Simulation summary

AgMg2Ca3 (P4/mmm), (110) surface plane, 5.2-Å-thick slab by r²SCAN => γ_surf 0.58 J m-2
AlZn2BaGe (I4mm), (100) surface plane, 13.3-Å-thick slab by PBEsol => γ_surf 0.87 J m-2
SnPd7Ge2 (I4/mmm), (100) surface plane, 8.0-Å-thick slab by PET-MAD-S 1.6 (machine-learned potential) => γ_surf 1.38 J m-2
Al3Pd2Nb (P4/mmm), (101) surface plane, 8.5-Å-thick slab by PET-OMat-S (machine-learned potential) => γ_surf 1.64 J m-2